bare monoclinic ZrO2(-111), band of the Si-O stretch of O bonded to Si and two Zr (mixed with the skeletal bend at Si bonded to three C and O; one mode per cell) at the reacting site after the step SiMe3(NMe2) → SiMe3* + NMe2*, 1.3 nm² cell / r2SCAN+rVV10 (remark: the product may have lower forms) / mean length of the bonds involved in the stretch 1.656 Å / Cartesian spring constant between the bonded atoms along the internuclear axis 21.3 eV/Å² / assigned motion's contribution to the vibrational band 60 %
Rh in Fm-3m, [001] step on the (110) surface, unreconstructed, one layer high, from the vicinal (210) surface with terraces 4.0 Å wide / RPBE on rescaled PBEsol geometries (remark: rough, as it depends on the slab's thickness; such dipoles came out smaller than the few measured ones) / electric dipole moment of one repeat length of step (positive for work function change ΔΦ < 0) -0.008 D
reaction Ni(CH2CHCH2)(Cp)* → Ni(CH2CCH2)(Cp)* + H* on Ni-terminated δ-Ni2Si(100) (axes b < a < c) precovered with 4.8 I per nm², 1.05 nm² cell / harmonic transition-state theory on optB88-vdW//rev-vdW-DF2 (remark: the same calculation in rev-vdW-DF2 missed its lab check on clean surfaces' barriers; the barrier may be too high, as the path starts above the reactants' lowest state; the layer rearranges into a higher form than its reference, and a lower one may exist; a lower path may have been missed; any barrier to entering the layer is left out; may be too fast, as any rise to the separated fragments isn't counted) / log₁₀ of the reaction probability per gas-surface collision at 300 °C, without blocking by the layer -5.6
sapphire (Al2O3), Y_Al–F_O, charge -1, atom: F with 1 Al at 1.72 Å and 1 Y at 2.14 Å, part of the defect / DFT-r2SCAN / F Bader charge q (ground state) -0.91 e
rhombohedral YOF, Er_Y center / r2SCAN with HSE06 band edges (remark: the carriers may be the host's own; a further charge may be stable) / upper limit of the stable charge-state range 0.00 e
clean Co(0001), ordered monolayer of the phosphonic acid C11H26NO3P (R-PO(OH)2 → RPO3H* + ½ H2, R = 11-aminoundecyl), 3.81 molecules per nm², 1 per cell / optB88-vdW on rev-vdW-DF2 geometries (remark: not checked against measurements; uncertain by about 0.2 μB) / coating-induced spin moment change of the ferromagnetic slab 0.1 μB per molecule
diamond cubic Si in Fd-3m, Cr_i–Ga_Si, charge +1, spin 2, about Cs symmetry, nucleus: Cr with 1 Ga at 2.46 Å and 9 Si at 2.52 to 2.82 Å, part of the defect and with the most spin / DD-PBE0 on HSE06 geometries / local spin population from Voronoi analysis 3.423 electrons
Ge(100)-(2×1) where each dimer bears one OH on one atom and one H on the other, the OH all on the same side of the row, recoil ejection of H from the surface, kick along the outward normal to the H atom, which has 1 H-Ge bond to the surface and lies 0.66 Å below the highest atom, 1.28 nm² cell at 0 K / HSE06 on r2SCAN geometries (remark: the same calculation in r2SCAN missed its lab check on differences between elements' cohesive energies) / rigid dissociation energy for loss of neutral H (no atoms relaxed) 3.13 eV
4H-SiC in P63mc, S on C's site next to interstitial C, on the quasi-cubic site of C, net spin 1 μB at charge +3 and 0 μB at charge +2, in a metastable form at charge +2 / HISS (remark: the pair isn't bound at some charges; this method missed its lab check) / (+2/+3) CTL above the VBM 1.02 eV / (+2/+3) CTL below the CBM 2.66 eV
OH-terminated amorphous SiO2 (4.1 OH nm⁻²), reaction O-H* + O-Ga(NMe2)2* → (O)2Ga(NMe2)* + HNMe2 (later ligand exchange; following O-H* + Ga(NMe2)3 → O-Ga(NMe2)2* + HNMe2; the grafted Ga is bonded to one O and one OH of the surface), 1.45 nm² cell / r2SCAN+rVV10 (remark: one patch of a glass that a learned potential made; the starting surface has a lower form) / saddle-point distance R(H···N) of the bond formed in the reaction 1.39 Å / TS bond length of the scissile O-H bond 1.14 Å / TS bond length of the scissile Ga-N bond 1.92 Å / lower bound on the magnitude of the TS imaginary frequency 302 cm^-1
wurtzite AlN in P63mc, O on N's site next to Ti on Al's site, charge 0, spin 1, about Cs symmetry, nucleus: Al with 4 N at 1.85 to 1.92 Å, 2.98 Å from the atom with the most spin, mean of 2 alike / r2SCAN on HSE06 geometries / e²qQ/h of ²⁷Al 1.76 MHz / local spin population from Voronoi analysis 0.014 electrons
gas-phase dissociation MnCp(CO)2(PH3)⁻ (in loosely held pieces) → Mn(CO)2(PH3)⁻ + Cp / ωB97M-V//ωB97X-D3(BJ) (remark: not checked against measurements; the double hybrid and the other functionals disagree; spin-contaminated) / energy of dissociation at 0 K 3.72 eV
Mo(C6H6)2* → Mo(C6H6)* + C6H6* on the Mo/N-terminated β-Mo2N(001) surface / rev-vdW-DF2 (remark: this method puts whole depositions too far uphill; an adsorbed state has a lower form, perhaps behind a barrier) / surface reaction energy ΔE, each adsorbate in its own cell -2.69 eV
gaseous MoO3, name: molybdenum trioxide / G0W0@ωB97X-D3(BJ)//ωB97X-D3(BJ) (remark: not checked against measurements) / electron binding energy of occupied level 1, numbered downward from the highest with degenerate levels taken together 11.6 eV / electron binding energy of occupied level 2, numbered downward from the highest with degenerate levels taken together 12.0 eV / electron binding energy of occupied level 3, numbered downward from the highest with degenerate levels taken together 14.2 eV / electron binding energy of occupied level 4, numbered downward from the highest with degenerate levels taken together 15.0 eV / electron binding energy of occupied level 5, numbered downward from the highest with degenerate levels taken together 28.2 eV / electron binding energy of occupied level 6, numbered downward from the highest with degenerate levels taken together 28.8 eV
near-interface N_O plus H in an a-Al2O3/a-InGaZnO4 stack, 2.7 Å into the amorphous InGaZnO4 from interface 2 / HISS (remark: one site in one model; a metastable level in HSE06; the passivant doesn't stay bonded at the defect; includes a wider rearrangement of the stack; an unsure charge correction; its depth differs with its charge; the same calculation in HSE06 missed its lab check) / Fermi level above the amorphous InGaZnO4 VBM at which charge states +4 and +3 have equal formation energy 2.09 eV
amorphous Ga-Zn oxide (Ga:Zn = 2:1), Ga atom (bonded to 4 O at 1.79 to 1.89 Å), defect-free, quenched sample 6 / r2SCAN with semicore states (remark: such values missed their lab check; a learned potential made the glass; the sign means little, as η is near 1) / ⁷¹Ga QCC (C_Q) -15.8 MHz
o-HfO2 in Pca2_1, N_O–C_O, charge 0, spin 1/2, on the O site with 4 Hf at a mean 2.18 Å and the O site with 4 Hf at a mean 2.18 Å, about C1 symmetry, nucleus: Hf with 6 O at 2.07 to 2.22 Å and 1 C at 2.37 Å, 2.37 Å from the atom with the most spin / DD-PBE0 on HSE06 geometries (remark: the electron may be partly the host's own; the isotropic part lacks core polarization) / isotropic hyperfine coupling constant of ¹⁷⁷Hf 71.5 MHz / ¹⁷⁷Hf dipolar HFC A_dip (A∥ = A_iso + 2A_dip) 5.97 MHz
clean β-Si3N4(0001) surface, surface N atom (bonded to 2 Si, and to Si of the adsorbate; 0.2 Å below the adsorbate-free surface's top heavy atom) beside reacted SiHCl3 (split into Cl2HSi (on N and Si) and Cl (on Si)), coverage 0.67 per nm² / r2SCAN on r2SCAN+rVV10 geometries (remark: the surface is metastable, as it has a lower form; other products may be lower) / ground-state q_Bader(N) -2.29 e / atoms-in-molecules (AIM) charge on N with the core vacancy present and its charge counted -1.72 e
an O vacancy near the interface of Al2O3/SiO2 on Si(001), 2.2 Å into the amorphous SiO2 from interface 3, the second interface of SiO2 with Al2O3, at a site bonded to 1 Al + 1 Si, Fermi level at the VBM of Si, against O2 molecules / DFT-r2SCAN (remark: one site in one model; not checked against measurements) / defect formation energy E_f for q = +1 6.97 eV / defect formation energy E_f for q = 0 5.49 eV
MgAl2O4 spinel in Fd-3m, Nb on Al's site / DD-RSH-CAM / minimum Nb–O interatomic distance in charge state -1 2.18 Å / off-center displacement of Nb (charge state -1) 0.00 Å
amorphous In-Ga-Zn oxide (In:Ga:Zn = 3:1:1), In atom (bonded to 4 O; to 5 O without the defect; 3.67 Å from the defect) at interstitial H (charge +1; as a hydroxyl; nearest metals Ga at 2.4 Å, Zn at 2.4 Å, Zn at 2.7 Å, In at 3.0 Å and In at 3.2 Å) / LAK on r2SCAN geometries (remark: such values missed their lab check, which had only other elements; a learned potential made the glass) / ¹¹⁵In quadrupolar coupling constant C_Q 375 MHz
Ti5Si3 in P63/mcm, C migration by the interstitial mechanism, in the fastest direction, along [001], under 1 bar each of CH4 and H2, as if the solution stayed dilute and no compound formed / RPBE + harmonic transition-state theory on rescaled r2SCAN geometries and vibrations (remark: not checked against measurements; a lower path may have been missed; beyond the dilute limit, so only a formal value) / log₁₀[Φ/(atoms m⁻¹ s⁻¹)] at 100 °C -6.9 / log₁₀[Φ/(atoms m⁻¹ s⁻¹)] at 400 °C 8.2 / log₁₀[Φ/(atoms m⁻¹ s⁻¹)] at 800 °C 15.5
Cl-doped Zn2SnO4 (P4122), 6.25% Cl_O, 3.1×10²¹ cm⁻³, periodic array of neutral dopants, site beside 3 Zn and 1 Sn, at the undoped r2SCAN lattice, no spin-orbit coupling / TASK on r2SCAN geometries (remark: the same calculation in HSE06 missed its lab check) / calculated ΔE_g (undoped host, same electron density, jellium background) -0.104 eV / increase in the optical gap ΔE_g,opt (undoped host, equal electron density in jellium) 1.738 eV / m*_opt (undoped host + jellium, same electron concentration) 0.605 m₀ / bare plasma frequency ω_p of the dopant-free host with equally many electrons in jellium 2.65 eV
gaseous InMe3(OH2), name: aquatrimethylindium / G0W0@ωB97X-D3(BJ)//ωB97X-D3(BJ) / electron binding energy of occupied level 1, numbered downward from the highest with degenerate levels taken together 8.9 eV
NbAl3 in I4/mmm, Mn_Al center, the lowest of the inequivalent sites / DFT-r2SCAN / Mn Bader charge -0.17 e / magnetic moment on the Mn atom 3.69 Bohr magnetons / relaxation volume 1.2 Å3 / shortest manganese-aluminum distance 2.69 Å / shortest manganese-niobium distance 2.90 Å
hcp Ti (10-16)[1-210] symmetric tilt grain boundary / RPBE (remark: the same calculation in r2SCAN missed its lab check) / γ_GB 0.784 J m-2
monoclinic Ga2O3, Zr_Ga–N_O, charge 0, on the O site with 4 Ga at 1.87 to 2.07 Å and the Ga site with 6 O at 1.94 to 2.07 Å / DFT-r2SCAN (remark: such values missed their lab check) / initial-state O 1s BE shift vs. pristine bulk (one atom, 2.2 Å from defect center) 0.12 eV / initial-state O 1s BE shift vs. pristine bulk (one atom, 2.3 Å from defect center) -0.23 eV / initial-state O 1s BE shift vs. pristine bulk (one atom, 2.4 Å from defect center) 0.22 eV / initial-state O 1s BE shift vs. pristine bulk (one atom, 2.5 Å from defect center) -0.03 eV / initial-state O 1s BE shift vs. pristine bulk (one atom, 3.0 Å from defect center) -0.27 eV / O 1s BE(defective) − BE(pristine), initial state only, 3-atom mean for the lower-valued of 2 kinds of site at 3.1 Å from the defect centre -0.07 eV
interstitial O in amorphous In-Ga-Zn oxide (In:Ga:Zn = 3:1:2) / DD-PBE0 (remark: a learned potential made the glass; not checked against measurements; it may sooner change its charge at most sites; a lower hop is often missed) / standard deviation over sites of the lowest single-hop barrier (charge 0, the O-O bond passes to another pair of O) 0.24 eV
a free-standing (100) film of 6 cation layers cut from polar orthorhombic (Pca21) Hf0.5Zr0.5O2, polar axis c, Hf and Zr in alternate planes, with 3 H2O taken up on each face per 26 Å² cell / r2SCAN+rVV10 (remark: this method missed its lab check; the bare film is only metastable) / total-energy change on adsorption per H2O added to the pristine slab (negative if stabilizing) -1.277 eV
dangling bond on Si bonded to two C and one O, near the interface between SiO2 and the underlying 3C-SiC(001), 0.8 Å into the 3C-SiC from interface 1, Fermi level at the VBM of 3C-SiC, against H2 molecules / DFT-r2SCAN (remark: one site in one model; not checked against measurements) / defect formation energy from the H-passivated site, charge state +1 -0.18 eV / defect formation energy from the H-passivated site, charge state 0 1.12 eV / defect formation energy from the H-passivated site, charge state -1 3.42 eV
Si(OH)3-NHSiH3 (silicon nitride cluster model) + HF2⁻ in water at the first intermediate of Si-N cleavage, 2 further explicit waters, etchant at 1 mol/L, associative path; at this point: adduct / ωB97M-V/SMD//B3LYP-D4 / Wiberg bond order between the central Si and the leaving N 0.74 / IAO net charge q(Si) of the central atom 1.86 e / IAO charge on the leaving N -1.19 e / bond order (Wiberg) of the new Si–F linkage 0.44
supported Nb_6 cluster on bare TiN(111), Ti-terminated, unreacted with the surface / DFT-PBEsol (remark: the same calculation in r2SCAN+rVV10 missed its lab check; a larger cell may hold a lower, longer shape; the slab's magnetism may be an artefact) / E_upright/heaped − E_flat 0.23 eV